{"compound": "antimony–gold neutral-atom pair in isolation", "system": "collision treated classically, repulsive wall only, lowest state found, as a function of relative translational energy", "method": "scalar-relativistic LDA", "remark": "not checked against measurements", "σm at 100 eV [Å²]": 5.70, "σm at 300 eV [Å²]": 3.82, "σm at 1000 eV [Å²]": 2.21, "σm at 3000 eV [Å²]": 1.25}
{"compound": "interstitial hydrogen in a monoclinic HfO2(001) stack between Ti3AlC(001) electrodes", "system": "located in the electrode at a distance of 4.1 Å from interface #1, areal concentration 7.5×10¹³ cm⁻²", "method": "LAK", "remark": "one site in one model; not checked against measurements", "formation energy with EF at the electrode Fermi level, relative to H2 molecules [eV]": 0.12}
{"compound": "gas-phase reaction MoOCl4 + SiF(OH)(OSiH3)2 → Mo(OSiF(OSiH3)2)(OH)Cl4", "system": "second reactant: a molecular model of a silanol beside a fluoride; surface modeled: silica", "method": "transition-state theory with Eckart tunneling on r²SCAN-D4//ωB97X-D3(BJ) (ωB97X-V for some structures)", "remark": "not checked against measurements", "log10 rate constant (cm3 molecule-1 s-1, 100 °C, high-P limit)": -26.5, "log10 rate constant (cm3 molecule-1 s-1, 200 °C, high-P limit)": -24.5, "log10 rate constant (cm3 molecule-1 s-1, 300 °C, high-P limit)": -23.2, "log10 rate constant (cm3 molecule-1 s-1, 400 °C, high-P limit)": -22.2}
{"compound": "antipolar orthorhombic HfO2 (space group Pbca) in which vanadium substitutes for 6.25% of the cations and nitrogen for 3.12% of the anions", "system": "unstressed, disorder represented by a single Hf30V2O62N2 quasirandom cell", "method": "DFT-r2SCAN", "remark": "not checked against measurements", "shortest edge length of the pseudo-cubic unit cell [Å]": 4.989, "length of the middle pseudocubic axis [Å]": 5.052, "long-axis lattice parameter of the pseudocubic cell [Å]": 5.213}
{"compound": "amorphous ternary oxide containing gallium and zinc in a mole ratio of 5 to 1", "system": "Ga atom (bonded to 5 O; 3.59 Å from the defect) at interstitial H (charge +1; as a hydroxyl; nearest metals Ga at 2.5 Å, Zn at 2.6 Å, Ga at 2.8 Å, Ga at 3.4 Å and Zn at 3.5 Å)", "method": "LAK on r²SCAN geometries", "remark": "such values missed their lab check; a learned potential made the glass; includes a lasting rearrangement of the glass; the sign means little, as η is near 1", "⁷¹Ga quadrupole coupling constant (C_Q) [MHz]": 19.5}
{"compound": "atomic Cu adsorbed on Al-terminated θ-CuAl2(001) precovered with 21.9 Cu per nm²", "system": "supercell area of 1.46 nm²", "method": "rev-vdW-DF2", "remark": "this method missed its lab check on clean surfaces; the surface itself rearranges; the layer rearranges into a lower form than its reference; the layer has a lower arrangement that the search missed; the layer is metastable", "formation energy against Cu(s) [eV]": 0.57, "ΔE_ads relative to the clean surface (positive = weaker adsorption) [eV]": 0.17}
{"compound": "a 4-atom Ni cluster on monolayer MoS2", "system": "lowest form found, unreacted with the surface", "method": "rev-vdW-DF2", "remark": "the same calculation in r2SCAN+rVV10 missed its lab check", "cluster binding energy per atom vs. separated adatoms on the surface (positive = bound) [eV]": 0.10, "E_(N−1) + E1 − EN (adsorbed clusters and isolated adatom) [eV]": 0.13, "per-atom energy with the bulk metal as zero [eV]": 1.36, "fragmentation energy into adsorbed clusters of 2 and 2 atoms [eV]": 0.25}
{"compound": "AsCl(SH) + Cl channel of gas-phase AsCl2(SH) dissociation", "method": "CCSD(T)//ωB97X-D3(BJ)", "remark": "not checked against measurements", "dissociation energy at 0 K [eV]": 3.10}
{"compound": "2×1-reconstructed Si(100) with each dimer atom terminated by one H", "system": "reaction Si-H* + MoCl5 → Si-Cl* + MoHCl4 (ligand's swap with surface hydrogen), 1.18 nm² supercell", "method": "HSE06-D3(BJ)//r²SCAN+rVV10 with a ωB97M-V cluster correction", "remark": "not checked against measurements", "activation barrier relative to the adsorbed state [eV]": 0.75, "ΔE‡ measured from the infinitely separated reactants [eV]": -0.16, "reverse reaction barrier relative to the adsorbed product state [eV]": 0.87, "overall activation energy, largest rise from any state to a later one, with desorption included [eV]": 0.75}
{"compound": "inward diffusive transport of H at the mixed Ni–Si termination of NiSi(010)", "system": "axes b < a < c, 1.7 H atoms/nm², from its most stable site on the surface to that up to 2.15 Å deep, no tunneling", "method": "RPBE + harmonic transition-state theory on rescaled rev-vdW-DF2 geometries and vibrations", "remark": "not checked against measurements", "log₁₀[k(200 °C)/s⁻¹]": -1.2, "log₁₀[k(300 °C)/s⁻¹]": 1.3, "log₁₀[k(400 °C)/s⁻¹]": 3.0}
{"compound": "the gas-phase dissociation IrH2Cl2 → IrHCl2 + H", "method": "PBE0-D3(BJ)//ωB97X-D3(BJ)", "remark": "not checked against measurements", "dissociation energy at 0 K [eV]": 2.69}
{"compound": "amorphous Nb2O5", "system": "reaction Nb-O + H2O → Nb-OH + H-O of one molecule with one Nb-O bond, at one 1.88 Å bond picked for a low transition state, with the attacked Nb bonded to 5 O, and the leaving O to 2 Nb at an angle of 99° to the bond, before the molecule comes", "method": "r²SCAN+rVV10", "remark": "a learned potential made the glass", "attacked-Nb Bader charge [e]": 2.70, "q_Bader(leaving O) [e]": -1.07}
{"compound": "a shorted capacitor of polar (Pca21) Hf0.5Zr0.5O2 (001) between W(110) electrodes", "system": "8 cation planes thick, ordered alloy, bcc W strained to fit the film, abrupt single-domain model, polarization counted from cubic fluorite, with 1/2 O removed and 1/2 N added for each outermost cation at its top interface", "method": "TASK on r²SCAN+rVV10 geometries", "remark": "not checked against measurements; such voltages were far off in lab checks, mostly with the wrong sign", "top-minus-bottom electron barrier asymmetry at D = 0, expressed as a voltage [V]": -0.29}
{"compound": "one sulfur atom incorporated on the silicon sublattice in the outermost plane of the silicon-terminated (111) face of CoSi2", "method": "r²SCAN+rVV10 on rescaled rev-vdW-DF2 geometries", "remark": "the same calculation in rev-vdW-DF2 missed its lab check on pure metals; the thin clean slab is slightly more stable with its upper planes slid", "substitutional formation energy E_f (μ_S from gaseous H2S minus H2, μ_Si from bulk solid Si) [eV]": -0.88, "energy of the impurity at this site relative to the same kind of site 6.1 Å deep (negative means more stable here) [eV]": -1.85}
{"compound": "MoF6 adsorbed on Mo(110)", "method": "r²SCAN+rVV10//rev-vdW-DF2", "remark": "the same calculation in rev-vdW-DF2 missed its lab check; an adsorbed state has a lower form, perhaps behind a barrier", "energy of adsorption (negative = exothermic) [eV]": -3.37, "formation energy, ΔE_form, using solid Mo, HF gas and H2 gas as references [eV]": -4.91}
{"compound": "amorphous Al2O3 on amorphous SiO2", "system": "Si atom (bonded to 3 O at 1.62 to 1.64 Å; 1.5 Å from the defect's centre; 5.5 Å into the amorphous SiO2 from the interface) at an O vacancy (charge 0; 5.9 Å into the amorphous SiO2 from the interface) in a stack", "method": "r²SCAN ΔSCF on HSE06 geometries", "remark": "atoms' shifts narrowly missed their lab check; one small model of the interface; the frozen core made Si's shifts 12% too large in test molecules", "Si 2p chemical shift relative to the same atom in the absence of the defect [eV]": -0.89}